Computed values

zinc blende SiC, Ni_Si, 3C polytype, charge +1, spin 1/2, about C3v symmetry, nucleus: C with 3 Si at 1.89 to 1.91 Å and 1 Ni at 1.93 Å, 1.93 Å from the atom with the most spin, mean of 3 alike by hybrid DFT (HSE06) -> smallest-magnitude principal value of the ¹³C hyperfine tensor 1.95 MHz, ¹³C hyperfine tensor eigenvalue with the second-largest absolute value -12.8 MHz, largest-magnitude principal value of the ¹³C hyperfine tensor 14.3 MHz, core spin-polarisation contribution to the ¹³C Fermi contact term 4.12 MHz